DFT results

compound & system & method & remark & infrared band strength per cell for out-of-plane polarisation [km/mol] \\
\hline
otherwise hydrogen-covered silicon (110) face & band of the Si-H stretch of SiH bonded to Ge and two Si (one mode per cell) at the reacting site before the step GeH3* → GeH* + H2(g) (at two bonded surface atoms (Ge-GeH3 and Ge-H)), slab model with a cell area of 1.3 nm² & rev-vdW-DF2 & not checked against measurements & 8.4 \\
alpha-cristobalite SiO2 (101) surface carrying 4.9 × 10¹⁴ single silanols/cm² & band of the O-H stretch of weakly hydrogen-bonded OH bonded to Si (the higher in wavenumber of 2 such; 2 modes per cell) at the reacting site after the step O-H* + HfCl4 → O-HfCl3* + HCl, slab model with a cell area of 1.6 nm² & GGA-PBEsol & not checked against measurements; the product may have lower forms & 140 \\